DFT results

Hf3C2S2 in R-3m / r²SCAN / E_f: -1.30 eV/atom